First-principles data

Crystal, Symmetry, System, Method, Computed band gap [eV]
B4 C4 Ca1 Ti1, P4/m, -2% (001) biaxial strain, vdW-DF, 0.00